First-principles data

crystal	symmetry	theory	volume [Å³/atom]
Ag4Zn3	#139	r2SCAN+rVV10	15.6
CaMgO6Ti2	#146	r2SCAN+U	11.1